Calculated properties

At the SOGGA level, the (001) surface of LaNiSnSi in Cmcm (8.6 Å film) (remark: doubtful: it includes the strain energy of another functional's geometry) shows a surface formation energy of 1.27 J/m^2.
According to HSE06, Ca2Ga2Sr (100) in I4/mmm, tetragonal (9.7 Å thick layer) (remark: doubtful: it includes the strain energy of another functional's geometry) has a surface formation energy of 0.51 J/m^2.
According to r²SCAN+SOC, Al2Ir3Mo (110) in P4/mmm, tetragonal (12.2 Å thick layer) has a surface formation energy of 2.63 J/m^2.
According to r2SCAN, the (110) surface of LaSb in P4/mmm (11.7 Å film) has a surface formation energy of 0.70 J/m^2.